DFT results

Task: estimate the EAM (force field) result for TaW4Mo4 (I4/mmm).
Answer: volume 16.0 Å³ per atom